Calculated properties

hydrogenated silicon nitride glass (SiN:H, H atomic fraction 20%) represented by Si$_{44}$N$_{62}$H$_{26}$, one CO2 molecule, at rest in the lowest-energy site of one cell, centered 1.74 Å from the nearest atom of the pristine glass, shortest contact O–H 1.97 Å; r2SCAN+rVV10 (remark: the glass is a bond-switching model; for the intact gas, which may also react with the glass); highest harmonic frequency of the guest (host atoms fixed) 2410 1/cm; ω$_{harm}$ of the guest (2nd highest mode, fixed host) 1360 1/cm; 3rd highest harmonic eigenfrequency of the guest with the glass immobilised 590 1/cm; rigid-host harmonic frequency ω of guest mode 4 (in descending order of frequency) 570 1/cm; rigid-host harmonic frequency ω of guest mode 5 (in descending order of frequency) 240 1/cm; rigid-host harmonic frequency ω of guest mode 6 (in descending order of frequency) 180 1/cm
amorphous hydrogenated silicon carbide (a-SiC:H) containing 42 at.% hydrogen (Si$_{40}$C$_{44}$H$_{60}$ model), one H2O molecule, at one cell's bottleneck, in a ring of 9 Si and 9 C atoms, centred 1.56 Å from the nearest atom of the undisturbed glass, closest contact H to H 1.46 Å, at the transition state; r2SCAN+rVV10 (remark: the glass is a bond-switching model; a lower path may be missing); rigid-host harmonic frequency ω of guest mode 7 (in descending order of frequency) 350 1/cm; rigid-host harmonic frequency ω of guest mode 8 (in descending order of frequency) 240 1/cm
CH$_2$-bridged OSG (SiCOH) with CH$_2$ at 25% of the bridging sites (modeled as Si$_{32}$C$_{16}$O$_{48}$H$_{32}$), one CO2 molecule, at one cell's bottleneck, in a ring of 7 Si and 7 O atoms, centred 2.45 Å from the nearest atom of the undisturbed glass, closest contact O to H 2.58 Å, at the transition state; r2SCAN+rVV10 (remark: the glass is a bond-switching model); rigid-host harmonic frequency ω of guest mode 7 (in descending order of frequency) 140 1/cm; rigid-host harmonic frequency ω of guest mode 8 (in descending order of frequency) 110 1/cm
porous carbon-doped oxide (SiCOH) with a methyl-to-silicon ratio of 2:3 (Si$_{27}$C$_{18}$O$_{45}$H$_{54}$ supercell), one HCl molecule, transition-state structure in one cell's limiting constriction, whose centre lies 2.63 Å from the nearest atom of the undistorted network, shortest contact 2.56 Å from guest H to host O; r2SCAN+rVV10 (remark: the glass is a bond-switching model; a lower path may be missing); highest harmonic frequency of the guest (host atoms fixed) 2890 1/cm; ω$_{harm}$ of the guest (2nd highest mode, fixed host) 300 1/cm; 3rd highest harmonic eigenfrequency of the guest with the glass immobilised 70 1/cm; rigid-host harmonic frequency ω of guest mode 4 (in descending order of frequency) 60 1/cm; rigid-host harmonic frequency ω of guest mode 5 (in descending order of frequency) 40 1/cm
SiO$_2$ (amorphous, Si:OH = 6:1, model formula Si$_{36}$O$_{75}$H$_6$), one CH4 molecule, at one cell's bottleneck, in a ring of 10 Si and 10 O atoms, centred 0.72 Å from the nearest atom of the undisturbed glass, closest contact H to H 1.77 Å, at the transition state; r2SCAN+rVV10 (remark: the glass is a bond-switching model); rigid-host harmonic frequency ω of guest mode 7 (in descending order of frequency) 1370 1/cm; rigid-host harmonic frequency ω of guest mode 8 (in descending order of frequency) 1350 1/cm; rigid-host harmonic frequency ω of guest mode 9 (in descending order of frequency) 1330 1/cm; rigid-host harmonic frequency ω of guest mode 10 (in descending order of frequency) 490 1/cm; rigid-host harmonic frequency ω of guest mode 11 (in descending order of frequency) 420 1/cm; rigid-host harmonic frequency ω of guest mode 12 (in descending order of frequency) 330 1/cm
amorphous phase of SiO$_2$, one triplet O2 molecule, at rest in the lowest-energy site of one cell, centered 3.11 Å from the nearest atom of the pristine glass, shortest O–O contact 3.08 Å; r2SCAN+rVV10 (remark: a learned potential made the glass; the search can miss sites where the gas takes an electron or reacts); highest harmonic frequency of the guest (host atoms fixed) 1630 1/cm; ω$_{harm}$ of the guest (2nd highest mode, fixed host) 90 1/cm; 3rd highest harmonic eigenfrequency of the guest with the glass immobilised 80 1/cm; rigid-host harmonic frequency ω of guest mode 4 (in descending order of frequency) 60 1/cm; rigid-host harmonic frequency ω of guest mode 5 (in descending order of frequency) 60 1/cm; rigid-host harmonic frequency ω of guest mode 6 (in descending order of frequency) 40 1/cm
C$_{96}$H$_{54}$ model of a-C:H at 36 at% H, one CO2 molecule, at rest in the lowest-energy site of one cell, centered 2.8 Å from the nearest atom of the pristine glass, shortest contact O–H 2.45 Å; r2SCAN+rVV10 (remark: the glass is a bond-switching model; for the intact gas, which may also react with the glass); highest harmonic frequency of the guest (host atoms fixed) 2400 1/cm; ω$_{harm}$ of the guest (2nd highest mode, fixed host) 1350 1/cm; 3rd highest harmonic eigenfrequency of the guest with the glass immobilised 630 1/cm; rigid-host harmonic frequency ω of guest mode 4 (in descending order of frequency) 630 1/cm; rigid-host harmonic frequency ω of guest mode 5 (in descending order of frequency) 110 1/cm; rigid-host harmonic frequency ω of guest mode 6 (in descending order of frequency) 80 1/cm
amorphous phase of Si$_4$O$_5$N$_2$, one triplet O2 molecule, at one cell's bottleneck, in a ring of 7 Si, 2 N and 5 O atoms, centred 2.02 Å from the nearest atom of the undisturbed glass, closest contact O to N 2.32 Å, at the transition state; r2SCAN+rVV10 (remark: a learned potential made the glass; the search can miss sites where the gas takes an electron or reacts); highest harmonic frequency of the guest (host atoms fixed) 1560 1/cm; ω$_{harm}$ of the guest (2nd highest mode, fixed host) 370 1/cm; 3rd highest harmonic eigenfrequency of the guest with the glass immobilised 350 1/cm; rigid-host harmonic frequency ω of guest mode 4 (in descending order of frequency) 240 1/cm; rigid-host harmonic frequency ω of guest mode 5 (in descending order of frequency) 130 1/cm
FSG dielectric (SiOF) with [F] = 7 at.% (Si$_{36}$F$_8$O$_{68}$), one H2O molecule, at rest in the lowest-energy site of one cell, centered 2.54 Å from the nearest atom of the pristine glass, shortest contact H–F 2.00 Å; r2SCAN+rVV10 (remark: the glass is a bond-switching model); rigid-host harmonic frequency ω of guest mode 7 (in descending order of frequency) 210 1/cm; rigid-host harmonic frequency ω of guest mode 8 (in descending order of frequency) 130 1/cm; rigid-host harmonic frequency ω of guest mode 9 (in descending order of frequency) 100 1/cm
B- and P-doped silica glass with B:P:Si = 3:2:14 (simulated as Si$_{28}$B$_6$P$_4$O$_{75}$), one CO2 molecule, at rest in the lowest-energy site of one cell, centered 2.95 Å from the nearest atom of the pristine glass, shortest contact C–O 2.94 Å; r2SCAN+rVV10 (remark: the glass is a bond-switching model); highest harmonic frequency of the guest (host atoms fixed) 2410 1/cm; ω$_{harm}$ of the guest (2nd highest mode, fixed host) 1350 1/cm; 3rd highest harmonic eigenfrequency of the guest with the glass immobilised 640 1/cm; rigid-host harmonic frequency ω of guest mode 4 (in descending order of frequency) 640 1/cm; rigid-host harmonic frequency ω of guest mode 5 (in descending order of frequency) 120 1/cm; rigid-host harmonic frequency ω of guest mode 6 (in descending order of frequency) 90 1/cm
amorphous SiOCN with 11% H (modelled as Si40O40N18C10H14), one NO molecule, at one cell's lowest site, centred 2.82 Å from the nearest atom of the undisturbed glass, closest contact O to H 2.72 Å, at rest; r2SCAN+rVV10 (remark: the glass is a bond-switching model; the search can miss sites where the gas takes an electron or reacts); highest harmonic frequency of the guest (host atoms fixed) 1980 1/cm; ω$_{harm}$ of the guest (2nd highest mode, fixed host) 130 1/cm; 3rd highest harmonic eigenfrequency of the guest with the glass immobilised 80 1/cm; rigid-host harmonic frequency ω of guest mode 4 (in descending order of frequency) 60 1/cm; rigid-host harmonic frequency ω of guest mode 5 (in descending order of frequency) 50 1/cm
amorphous SiBCN with 8 at.% H (Si$_{28}$B$_{24}$N$_{54}$C$_8$H$_{10}$ model), one Ne atom, transition state at the bottleneck of one simulation cell, in a ring of 8 Si, 3 B and 11 N atoms, centered 1.97 Å from the nearest atom of the unperturbed glass, shortest contact Ne–H 2.06 Å; r2SCAN+rVV10 (remark: the glass is a bond-switching model); highest harmonic frequency of the guest (host atoms fixed) 280 1/cm; ω$_{harm}$ of the guest (2nd highest mode, fixed host) 160 1/cm
amorphous SiCN:H with a hydrogen content of 39 at.% (simulation cell Si$_{36}$N$_{22}$C$_{28}$H$_{54}$), one CH4 molecule, at rest in the lowest-energy site of one cell, centered 2.66 Å from the nearest atom of the pristine glass, shortest H–H contact 2.36 Å; r2SCAN+rVV10 (remark: the glass is a bond-switching model); rigid-host harmonic frequency ω of guest mode 13 (in descending order of frequency) 120 1/cm; rigid-host harmonic frequency ω of guest mode 14 (in descending order of frequency) 90 1/cm; rigid-host harmonic frequency ω of guest mode 15 (in descending order of frequency) 70 1/cm
amorphous phase of AlN, one H2 molecule, at rest in the lowest-energy site of one cell, centered 2.36 Å from the nearest atom of the pristine glass, shortest contact H–N 2.20 Å; r2SCAN+rVV10 (remark: a learned potential made the glass; for the intact gas, which may also react with the glass); highest harmonic frequency of the guest (host atoms fixed) 4200 1/cm; ω$_{harm}$ of the guest (2nd highest mode, fixed host) 780 1/cm; 3rd highest harmonic eigenfrequency of the guest with the glass immobilised 710 1/cm; rigid-host harmonic frequency ω of guest mode 4 (in descending order of frequency) 610 1/cm; rigid-host harmonic frequency ω of guest mode 5 (in descending order of frequency) 480 1/cm; rigid-host harmonic frequency ω of guest mode 6 (in descending order of frequency) 340 1/cm
organosilicate glass (SiCOH) with one methyl group to each Si (modelled as Si22C22O33H66), one HF molecule, at one cell's bottleneck, centred 1.32 Å from the nearest atom of the undisturbed glass, closest contact H to O 1.54 Å, at the transition state; r2SCAN+rVV10 (remark: the glass is a bond-switching model; a lower path may be missing); highest harmonic frequency of the guest (host atoms fixed) 3260 1/cm; ω$_{harm}$ of the guest (2nd highest mode, fixed host) 880 1/cm; 3rd highest harmonic eigenfrequency of the guest with the glass immobilised 750 1/cm; rigid-host harmonic frequency ω of guest mode 4 (in descending order of frequency) 260 1/cm; rigid-host harmonic frequency ω of guest mode 5 (in descending order of frequency) 180 1/cm
organosilica glass (SiCOH) with Si:CH3 = 3:1 (model composition Si$_{30}$C$_{10}$O$_{55}$H$_{30}$), one H2O molecule, at rest in the lowest-energy site of one cell, centered 2.73 Å from the nearest atom of the pristine glass, shortest contact H–O 2.15 Å; r2SCAN+rVV10 (remark: the glass is a bond-switching model); rigid-host harmonic frequency ω of guest mode 7 (in descending order of frequency) 130 1/cm; rigid-host harmonic frequency ω of guest mode 8 (in descending order of frequency) 110 1/cm; rigid-host harmonic frequency ω of guest mode 9 (in descending order of frequency) 60 1/cm